Computed values

AcTlSeS (space group R3m); r²SCAN+rVV10; conduction-band effective mass parallel to the ab plane 0.75 m_e; m$_{e}$*[001] 1.4 m_e